First-principles data

Crystal  System  Theory  Remark  Result
Cl-doped GaAs (F-43m, 6.9×10²⁰ cm⁻³, 3.12% of As sites substituted)  non-SOC calculation, ordered array of charge-neutral dopants, local symmetry C_2v, undoped lattice constants from r2SCAN  LAK on r²SCAN geometries  not checked against measurements  conduction band energy at the L point with respect to the CBM in the pristine host 0.269 eV; doping-induced shift of the L valley relative to the conduction band edge -0.075 eV
Be-doped AlSb (F-43m, 2.7×10²⁰ cm⁻³, 1.56% of Al sites substituted)  periodically arranged neutral impurities, cell dimensions from r2SCAN+rVV10 for the undoped crystal, no spin-orbit interaction  r²SCAN  not checked against measurements  conduction band energy at the L point with respect to the CBM in the pristine host 0.229 eV; doping-induced shift of the L valley relative to the conduction band edge -0.005 eV; energy of the zone-centre electron valley measured from the conduction-band edge, without doping 0.626 eV; doping-induced change in the conduction valley offset E_Γ − E_c -0.005 eV
In-doped ZnTe (F-43m, 5.6×10²⁰ cm⁻³, 3.12% of Zn sites substituted)  periodically arranged neutral impurities, cell dimensions from r2SCAN+rVV10 for the undoped crystal, no spin-orbit interaction  LAK on r²SCAN geometries  not checked against measurements  conduction band energy at the L point with respect to the CBM in the pristine host 0.255 eV
SiGe (F-43m) with Be on 6.25% of the Ge sites (1.5×10²¹ cm⁻³)  ordered alloy, periodic array of neutral dopants, at the undoped r2SCAN lattice, no spin-orbit coupling  r²SCAN  not checked against measurements  conduction band energy at the L point with respect to the CBM in the pristine host 0.421 eV; doping-induced shift of the L valley relative to the conduction band edge 0.042 eV
B-doped GaAs (F-43m, 3.4×10²⁰ cm⁻³, 1.56% of Ga sites substituted)  neutral dopants in a periodic supercell, undoped r2SCAN lattice parameters, without SOC  LAK on r²SCAN geometries  not checked against measurements  conduction band energy at the L point with respect to the CBM in the pristine host 0.271 eV; doping-induced shift of the L valley relative to the conduction band edge 0.039 eV
O-doped SiGe (F-43m, 6.25% of Si sites substituted, 1.5×10²¹ cm⁻³)  ordered alloy, periodic array of neutral dopants, at the undoped r2SCAN lattice, site symmetry mm2, no spin-orbit coupling  LAK on r²SCAN geometries  not checked against measurements; the host is distorted throughout the cell; another form is close in energy, and other methods may prefer it  conduction band energy at the L point with respect to the CBM in the pristine host 0.451 eV
Sn-doped GaAs (F-43m, 3.4×10²⁰ cm⁻³, 1.56% of As sites substituted)  neutral dopants in a periodic supercell, undoped r2SCAN lattice parameters, without SOC  LAK on r²SCAN geometries  not checked against measurements; its carriers are neither clearly free nor bound  conduction band energy at the L point with respect to the CBM in the pristine host 0.271 eV; doping-induced shift of the L valley relative to the conduction band edge -0.006 eV
GaSb (F-43m) with Ge on 6.25% of the Sb sites (1.1×10²¹ cm⁻³)  periodic array of neutral dopants, at the undoped r2SCAN+rVV10 lattice, no spin-orbit coupling  HSE06 on r²SCAN geometries  not checked against measurements  conduction band energy at the L point with respect to the CBM in the pristine host 0.178 eV; doping-induced shift of the L valley relative to the conduction band edge 0.024 eV; E_Δ − E_CBM (undoped, valley at k = 0.81 k_X) 0.527 eV; energy shift upon doping of the conduction valley at 0.81 of the Γ–X distance, measured from the band edge 0.037 eV